Calculated properties

Crystal & Symmetry & Functional & ΔE$_{f}$ [eV/atom] \\
\hline
ZnGeSi2N4 & I-4 & PET-OMat-S (machine-learned potential) & -0.48 \\